Calculated properties

formula & symmetry & case & theory & remark & result \\
\hline
NH3 adsorbed on hydroxylated monoclinic ZrO2(001), with 7.5 bridging OH per nm² & - & coverage 0.93 per nm², intact & rev-vdW-DF2//r2SCAN+rVV10 & not checked against measurements & E$_{ads}$ (negative for stable adsorption) -0.99 eV \\
an isolated pair of neutral Zr and Te atoms & - & lowest electronic state found, head-on collision, by centre-of-mass energy & scalar-relativistic LDA & not checked against measurements & classical turning point at 1000 eV 0.702 angstrom; classical turning point at 3000 eV 0.4987 angstrom \\
perovskite polymorph of RbTaO$_{3}$ & - & stress-free, space group Amm2, pseudocubic axes a ≤ b ≤ c & DFT-PBEsol & not checked against measurements; functionals disagree on whether it's polar; its symmetry isn't settled; one mode may be slightly unstable & mean Ta polar displacement along the a axis 0.000 angstrom; polar displacement parallel to b averaged over tantalum sites 0.063 angstrom; mean polar off-centring of tantalum along the c axis 0.065 angstrom \\
zinc-blende gallium(III) arsenide & F-43m, cubic & V$_{As}$–H$_{i}$ center, q = -1, S = 1/2, approximately C1 symmetry & r2SCAN on HSE06 geometries & this charge is never the stable one & total spin population on the As atoms 0.37 electrons; total spin population on the Ga atoms 0.57 electrons; total spin population on the H atoms 0.06 electrons \\
diamond cubic silicon & - & S$_{Si}$ center, lowest formation energy configuration for each q & DFT-HSE06 & - & thermodynamic transition level ε(+2/+1) relative to the valence band maximum at a hydrostatic volumetric strain of -1.5% 0.515 eV; thermodynamic transition level ε(+2/+1) relative to the valence band maximum at a hydrostatic volumetric strain of +1.5% 0.521 eV; thermodynamic transition level ε(+2/+1) relative to the valence band maximum under -2% biaxial strain in the (001) plane 0.396 eV; thermodynamic transition level ε(+2/+1) relative to the valence band maximum under +2% biaxial strain in the (001) plane 0.335 eV; (+2/+1) charge transition level above the VBM at -1% strain under uniaxial stress along [110] 0.436 eV; (+2/+1) charge transition level above the VBM at +1% strain under uniaxial stress along [110] 0.470 eV \\
glassy Ga$_{2}$O$_{3}$ & - & O atom (neighbours Ga at 1.84 Å (which has 4 O), Ga at 1.85 Å (4 O), Ga at 2.09 Å (4 O); 2.84 Å from the defect) at an O vacancy holding one H (charge 0; as H on metal; the missing O was bonded to 3 Ga; nearest metals Ga at 1.8 Å, Ga at 1.8 Å, Ga at 2.5 Å, Ga at 3.1 Å and Ga at 3.4 Å) & HSE06 on r2SCAN geometries & not checked against measurements; a learned potential made the glass; this form is never the stable one in HSE06 & ¹⁷O Fermi contact term -94.0 MHz; principal value of A(¹⁷O) with the smallest magnitude -83.0 MHz; intermediate-magnitude principal value of the ¹⁷O hyperfine tensor -84.0 MHz; ¹⁷O HFC tensor principal value of greatest magnitude -115 MHz \\
ZrCl$_{3}$⁺ + NCO⁻ channel in the electron-impact ion-pair dissociation of gas-phase ZrCl$_{3}$(NCO) & - & - & ωB97M-V//ωB97X-D3(BJ) & not checked against measurements & minimum energy thermochemically required for the reaction at 0 K 9.37 eV \\
(Y,Gd):Hf$_{0.5}$Zr$_{0.5}$O$_{2}$, tetragonal P42/nmc, 6.25% Y plus 6.25% Gd cation-site substitution with compensating vacancies on 3.12% of O sites & - & zero stress, one Hf$_{14}$Zr$_{14}$Y$_{2}$Gd$_{2}$O$_{62}$ special quasirandom structure (SQS) & r2SCAN+rVV10 & the tetragonal cell is distorted, and is tetragonal only on average; nearer to cubic than to tetragonal & mean Bader net atomic charge on yttrium 2.26 e; mean Bader net atomic charge on hafnium 2.73 e; mean Bader net atomic charge on zirconium 2.70 e; mean Bader net atomic charge on gadolinium 2.21 e; mean Bader net atomic charge on oxygen -1.37 e \\
a-Ta$_{2}$O$_{5}$ with an OH site density of 4.7 sites/nm² & - & reaction O-H* + Mo(cht)(CO)3 → O-Mo(CO)3(cht·H)* (Mo(cht)(CO)3 = tricarbonyl(cycloheptatriene)molybdenum), in-plane cell area 1.27 nm² & ωB97M-V//r2SCAN+rVV10 & not checked against measurements; one patch of a glass that a learned potential made; the slab has a lower form & ΔE, separated reactants → adsorbed products -0.96 eV \\
gas-phase dissociative ionization e⁻ + SiF2(OSiMe3) → SiF2 + OSiMe3⁺ (rearranged) + 2 e⁻ & - & - & PBE0-D3(BJ)//ωB97X-D3(BJ) & not checked against measurements & minimum energy thermochemically required for the reaction at 0 K 9.76 eV \\
wurtzite gallium(III) nitride & - & Ti$_{Ga}$ center, charge 0, spin 1/2, about Cs symmetry, nucleus: Ga with 4 N at 1.94 to 1.95 Å, 3.2 Å from the atom with the most spin, mean of 2 alike & PBEsol on HSE06 geometries & the isotropic part lacks core polarization & isotropic hf interaction constant a of ⁶⁹Ga 66.2 MHz; ⁶⁹Ga anisotropic hyperfine parameter b (A∥ = a + 2b) 1.50 MHz \\
*SiClI$_{3}$ → *SiClI$_{2}$ + *I on Mo$_{3}$Si(110) (Si-terminated) & - & - & r2SCAN+rVV10//rev-vdW-DF2 & the same calculation in rev-vdW-DF2 missed its lab check; the barrier may be too low, as DFT didn't follow the whole path & activation energy from the adsorbed reactant 0.19 eV; E$_{TS}$ relative to the gas-phase reactant -2.16 eV \\
Al adatom on Al/Cu-terminated D513 Cu2Al3(11-20) & - & bulk-terminated surface & DFT-r2SCAN & not checked against measurements; this ideal face wouldn't be stable in equilibrium & harmonic TST attempt frequency for the hop across [001] 22 THz; magnitude of the imaginary phonon frequency at the diffusion saddle point, across [001] 1.5 THz \\
CaAuAl & Pnma & r2SCAN structure, axes b < a < c & r2SCAN + spin-orbit coupling + Boltzmann transport with a constant mean free path & the same calculation in r2SCAN missed its lab check & 295 K ordinary Hall coeff. (low field, B along a, − for electrons, + for holes) 0.537 ×10⁻¹⁰ m³/C; normal Hall coefficient at 295 K (low field along b, negative for n-type conduction) -3.30 ×10⁻¹⁰ m³/C; initial slope dρ_H/dB of the ordinary Hall resistivity at 295 K for B ∥ c (negative if electron-like) 1.15 ×10⁻¹⁰ m³/C; ordinary ⟨R$_{H}$⟩ (295 K, B → 0, orientation average) -0.540 ×10⁻¹⁰ m³/C \\
gas-phase reaction CH2CHI → CH2CH + I & - & - & RPBE//PBE0-D3(BJ) & - & Δ$_{r}$H(298 K) 244.4 kJ mol⁻¹ \\
gaseous HfF(OH)2⁻ & - & singlet, anion of: fluorodihydroxohafnium & ωB97X-D3(BJ) & - & d(Hf–F) 1.960 angstrom; central atom–ligand distance d(Hf–O) 1.991 angstrom; angle subtended at Hf by F and O 118 degrees; ∠O–Hf–O 119 degrees \\
a shorted capacitor of wurtzite GaN (0001) between Re(0001) electrodes & - & 8 cation planes thick, hcp Re strained to fit the film, abrupt single-domain model & LDA on r2SCAN+rVV10 geometries & the same calculation in r2SCAN+rVV10 missed its lab check; a band edge may be pinned at the Fermi level; includes any change in the interface's bonding & change in the interfacial barrier E$_{C}$ − E$_{F}$ on ferroelectric switching (P away from minus toward the electrode) -0.87 eV \\
tetragonal GeSi$_{3}$ & P-4m2, tetragonal & Cr$_{Si}$ center, at the 2g position of the ordered alloy, a site surrounded by 2 Si and 2 Ge atoms at 2.38 Å on average & DD-RSH-CAM & less sure for a partly filled d or f shell; this method missed its lab check & E(-/0) - E$_{VBM}$ 0.65 eV; E$_{CBM}$ - E(-/0) 0.25 eV \\
gas-phase dissociative electron attachment e⁻ + Sb(SiMe3)2 → Sb(SiMe3) + SiMe3⁻ & - & - & ωB97M-V//ωB97X-D3(BJ) & not checked against measurements & minimum energy thermochemically required for the reaction at 0 K 1.66 eV \\
amorphous InGaZnO4 of low density (4.75 g/cm³) & - & O atom (bonded to 3 In; 3.05 Å from the defect) at interstitial H (charge +1; as a hydroxyl; nearest metals Zn at 2.4 Å, Ga at 2.5 Å, Ga at 2.6 Å, In at 2.8 Å and In at 3.0 Å) & HSE06 on r2SCAN geometries & such values missed their lab check; a learned potential made the glass; includes a lasting rearrangement of the glass & ¹⁷O quadrupolar coupling constant C_Q 5.89 MHz \\
adsorbate-free Mo(110) & - & C atom (in C5H15N2Si; bonded to 3 H and Si) of reacted SiMe2(NMe2)2 (split into C5H15N2Si (on Mo) and CH3 (on Mo)), adsorbate coverage of 0.89 per nm² & r2SCAN ΔSCF on r2SCAN+rVV10 geometries & its lab check passed, but had no case like this; other products may be lower & C 1s binding energy (referenced to the Fermi level, calibrated to one measured line) 284.00 eV \\
wurtzite AlN doped with Sc (25% of all cation sites), with the dopants filling adjacent c-planes in sequence & - & no external stress, supercell composition Al$_{36}$Sc$_{12}$N$_{48}$ & DFT-HSE06 & - & a lattice parameter 3.196 angstrom; unit-cell parameter c 5.118 angstrom \\
tetragonal CuAl$_{2}$ (copper dialuminide) & I4/mcm, tetragonal & (111)-oriented surface, outer planes as cut: Al/Al2/Al/Cu2 at depths of 0.0/0.6/1.2/1.4 Å, axes: 6.0 × 6.0 × 4.9 Å & rev-vdW-DF2 & not checked against measurements & E$_{surf}$ (at mid-range chemical potentials) 1.31 J/m²; E$_{surf}$ (Al-poor limit) 1.32 J/m²; E$_{surf}$ (Al-rich limit) 1.29 J/m² \\
adsorbate-free Ru(0001) & - & C atom (bonded to F and 2 C, and to Ru of the surface; C-F 1.38 Å, C-C 1.47 to 1.50 Å, C-surface Ru 2.15 Å) of intact adsorbed hexafluorobutadiene, adsorbate coverage of 0.99 per nm² & RPBE ΔSCF on r2SCAN+rVV10 geometries & its lab check passed, but had no case like this & C 1s binding energy (referenced to the Fermi level, calibrated to one measured line) 285.51 eV \\
the gas-phase ion-pair formation e⁻ + GeMe3(OSiMe3) → GeMe3⁺ + OSiMe3⁻ + e⁻ & - & - & ωB97M-V//ωB97X-D3(BJ) & not checked against measurements & minimum energy thermochemically required for the reaction at 0 K 8.12 eV \\
amorphous In-Ga-Zn-O (In:Ga:Zn = 2:1:1) & - & In atom (bonded to 6 O; 2.60 Å from the defect) at interstitial H (charge +1; as a hydroxyl; nearest metals Zn at 2.3 Å, Zn at 2.3 Å, In at 2.6 Å, Ga at 2.8 Å and In at 3.0 Å) & HSE06 on r2SCAN geometries & such values missed their lab check, which had only other elements; a learned potential made the glass & nuclear quadrupole interaction constant C_Q(¹¹⁵In) -223 MHz \\
ScAl & Pm-3m & Al on Sc's site paired with one Sc vacancy & DFT-r2SCAN & not checked against measurements & binding energy E$_{b}$ (energy released on pairing) for Sc vacancy and Al on Sc's site 0.25 eV \\
Au_3 on low-temperature (α) cristobalite SiO$_{2}$(101), 4.9 F·nm⁻² & - & unreacted adsorbed state & DFT-PBEsol & the same calculation in r2SCAN+rVV10 missed its lab check; the flat form isn't level & energy of the heaped or upright form less the flat-lying form -0.08 eV \\
gas-phase reaction Zr(OiPr)4 → Zr(OH)(OiPr)3 + propene & - & - & PBE0-D3(BJ) & - & absolute value of the TS imaginary frequency 1799 cm⁻¹; C-H distance of the breaking bond at the TS 1.309 angstrom; O-C distance of the breaking bond at the TS 2.024 angstrom; length of the incipient O-H bond at the first-order saddle point 1.349 angstrom \\
cubic Cu (copper) & Fm-3m, cubic & aluminum atoms randomly occupying copper lattice sites, c = 12.0/100 per lattice site & DFT-PBEsol & - & theoretical density 8.44 g cm⁻³; volume change relative to the perfect crystal with the same number of lattice sites (uncertainty at least 0.5 percentage points) 3.3 % \\
SiO2 on Si(001) (model 2) & - & added Cl atom (unbonded; 0.7 Å into the amorphous SiO2 from the interface) at a regular Si-Si bond with added Cl (charge -1; 1.1 Å into the Si from the interface) in a stack & DFT-HSE06 & one small model of the interface; the passivant doesn't stay bonded at the defect & Cl IAO charge (ground state) -0.54 e \\
magnesium and zirconium co-doped GaN, rocksalt phase, at 8.33% and 8.33% of the cation sites, respectively & - & zero stress, one Ga$_{40}$Mg$_{4}$Zr$_{4}$N$_{48}$ special quasirandom structure (SQS) & r2SCAN+rVV10 & - & effective CN of Ga 5.9; mean bond length around Ga 2.115 angstrom; effective CN of Zr 5.9; mean bond length around Zr 2.181 angstrom; effective CN of Mg 5.9; mean bond length around Mg 2.189 angstrom \\